Simulation summary

When LuYMg₈Rb₂Sb₈ [No. 12] is calculated with SevenNet-l3i5 (machine-learned potential), the transverse wave speed cT in a polycrystalline solid is 1.985 km s⁻¹ and the Debye characteristic temperature from elastic data is 211.9 K.
We ran PET-MAD-S 1.6 (machine-learned potential) on Pt₂GeSi [No. 26] and found that its E_f is -0.57 eV atom⁻¹.
When the (110) surface plane of zinc blende SiGe (17.7 Å film, hydrogen-capped) is calculated with DFT (LDA), the ionization potential (IP) is 4.52 eV.
When an O atom occupying a N lattice site (ON) (next to 6 W) in MoW₃N₄ [No. 187] (1 in 12) is calculated with DFT (r2SCAN), the substitutional energy is -0.35 eV.
We ran DFT (PBE) on neutral interstitial Mg (Mgᵢ) in wurtzite magnesium telluride (36-atom cell, Te-rich) and found that its defect formation enthalpy ΔHf is 3.78 eV.
We ran PET-OMAD-S (machine-learned potential) on an atomically thin sheet of CdP₂SnS₆ [No. 148] (3 layers) (remark: doubtful: it includes the strain energy of another functional's geometry) and found that its energy of cleavage is 0.03 J m⁻².
When an atomically thin sheet of GeSb₂S₂Te₂ is calculated with DFT (r2SCAN) (remark: doubtful), the EA is 4.77 eV.
When a Zr atom occupying a Hf lattice site (ZrHf) (next to 5 S and 1 Se) in a sheet of Hf₃S₄Se₂ (1 in 9) is calculated with DFT (PBEsol), the EA is 5.15 eV.
We ran DFT (r2SCAN) on the (001) surface plane of IrBa₂O₄ [No. 139] (19.6 Å film) (remark: doubtful: it includes the strain energy of another functional's geometry) and found that its surface energy per unit area is 0.44 J m⁻².
When Pb₄SeS₃ [No. 221] is calculated with DFT (PBE), the Debye characteristic temperature from elastic data is 213.8 K.
When a sheet of Hf2Zr2S4TeSe3 is calculated with PET-MAD-S 1.6 (machine-learned potential), the E_mix (reference: HfZrS₂Se₂ and HfZrS₂Te₂ sheets of the same type) is -0.798 meV/atom.
We ran SevenNet-l3i5 (machine-learned potential) on the (010) surface plane of YCN [No. 12] (3.7 Å film) and found that its surface energy per unit area is 0.68 J m⁻².
We ran PBEsol+D3(BJ) on Na4BrCl3 [Pm-3m] and found that its calculated energy band gap is 5.02 eV.
We ran MACE-MPA-0 (machine-learned potential) on NaLiTaNbO6 [C2] and found that its V/N is 13.5 Å3/atom.
We ran SevenNet-0+D3(BJ) (machine-learned potential) on a neutral Zr interstitial in HfZr3O8 [Amm2] (24-atom cell, from the pure elements) and found that its defect formation enthalpy ΔHf is 3.91 eV.
When the (110) surface of LiI [Fm-3m] (12.8 Å film) is calculated with DFT (PBE), the ionization potential (IP) is 5.93 eV. When LiI (Fm-3m) is measured, the ionisation energy is 7.3 eV (photoemission threshold).
We ran DFT (PBEsol) on a Zn atom occupying an Al lattice site (ZnAl) in Al₂Ga₃N₅ [No. 119] (10% Zn) (remark: doubtful) and found that its total spin magnetic moment of the cell is 0.495 μB and its maximum local spin moment is 0.046 μB.
When NiCoRuGe₆ [No. 156] is calculated with DFT (PBE), the electronic density of states near the Fermi level (within about 0.4 eV) is 0.476 states/eV per atom.
We ran DFT (PBEsol) on the (10-10) surface plane of δ-SnAu [No. 194] (7.5 Å film) and found that its E_vac − EF is 4.24 eV.
We ran DFT (LDA) on the (001) surface of rock-salt ZrN [Fm-3m] (4.6 Å film) (remark: doubtful: it includes the strain energy of another functional's geometry) and found that its surface energy per unit area is 1.84 J m⁻².
We ran DFT (PBEsol) on TiHfSi [No. 63] and found that its V/N is 16.7 Å3/atom.
We ran DFT (PBE) on the (11-20) surface plane of ZnHgS₂ [No. 156] (3.9 Å film) and found that its ionization potential (IP) is 6.03 eV.
When Co₂SbAsS₂ [No. 4] is calculated with MS2 (remark: doubtful: it includes the strain energy of another functional's geometry), the E_f is -0.52 eV atom⁻¹.
When SnV₄Ge₃H₄ [No. 187] is calculated with DFT (PBE), the E_f is -0.10 eV atom⁻¹.